compound; case; theory; remark; result
Ti(NH2)F3(ads) → Ti(NH2)F2(ads) + F(ads) on TiN(100) with mixed N/Ti termination; -; harmonic transition-state theory on rev-vdW-DF2; this method missed its lab check on barriers; "log10 of the forward rate constant in s⁻¹ (200 °C) -6.5; log10 of the forward rate constant in s⁻¹ (300 °C) -3.0; log10 of the forward rate constant in s⁻¹ (400 °C) -0.5; log10 of the backward rate constant in s⁻¹ (300 °C, per site at unit coverages) 7.2"
bare W(110); bis(diethylamino)silane adsorbed, 1.13 nm² cell, gas at 10 Pa; transition-state theory on optB88-vdW//r²SCAN+rVV10; "not checked against measurements; crowded by its periodic images"; log10 of the equilibrium fractional coverage by the intact molecule, ignoring reactions (250 °C) 0.0
gas-phase reaction HfCp2Me2 + HF → HfCp2MeF + CH4; -; r²SCAN-D4//PBE0-D3(BJ); -; reaction enthalpy at 298 K -222.8 kJ/mol
surface decomposition of W(CH3)2* to W(CH2)(CH3)* + H* on the Si termination of tetragonal-phase WSi2(112); -; r²SCAN+rVV10//rev-vdW-DF2; "the same calculation in rev-vdW-DF2 missed its lab check; the barrier may be too low, as DFT didn't follow the whole path"; activation barrier from the adsorbed reactant 0.73 eV